{"compound": "amorphous MoO3 with 4.1 OH per nm² (a model of molybdenum's native oxide)", "system": "inhibitor layer of bis(dimethylamino)dimethylsilane (bound by SiMe2(NMe2)2 + H* → SiC4H12N* + C2H7N), 1.46 nm² cell", "method": "r2SCAN+rVV10", "remark": "this method missed its lab check on layers' densities and losses; one patch of a glass that a learned potential made; this layer may not form", "number of molecules per unit area at saturation (until sites run out or further molecules gain over 0.7 eV less than the first) [molecules per nm²]": 2.0}
{"compound": "clean (110) surface of molybdenum", "system": "inhibitor layer of benzenethiol (bound by PhSH → C6H5S* + ½ H2), 1.54 nm² of surface per supercell", "method": "RPBE//r2SCAN+rVV10", "remark": "r2SCAN+rVV10 missed its lab check on layers' densities and losses", "number of molecules per unit area at saturation (until sites run out or further molecules gain over 2.0 eV less than the first) [molecules per nm²]": 2.0}
{"compound": "clean (110) surface of tungsten", "system": "inhibitor layer of (dimethylamino)dimethyl(3,3,3-trifluoropropyl)silane (bound by SiMe2(C2H4CF3)(NMe2) → SiC6H13NF3* + CH3*), 1.48 nm² of surface per supercell", "method": "rev-vdW-DF2//r2SCAN+rVV10", "remark": "r2SCAN+rVV10 missed its lab check on layers' densities and losses; this form may be reached only by further steps", "number of molecules per unit area at saturation (until sites run out or further molecules gain over 0.7 eV less than the first) [molecules per nm²]": 1.3}
{"compound": "bare cubic TaN(100), distorted", "system": "inhibitor layer of acetic acid (bound by AcOH → C2H3O2* + ½ H2), 1.54 nm² of surface per supercell", "method": "rev-vdW-DF2//r2SCAN+rVV10", "remark": "r2SCAN+rVV10 missed its lab check on layers' densities and losses; its electronic state is in doubt; r2SCAN+rVV10's magnetism here may be an artefact", "number of molecules per unit area at saturation (until sites run out or further molecules gain over 1.3 eV less than the first) [molecules per nm²]": 5.2}